Formula  Symmetry  Functional  Remark  Formation energy from the elements [eV/atom]
NbNa₃O₈  I-42m  r2SCAN+D3(BJ)  doubtful: it includes the strain energy of another functional's geometry  -1.48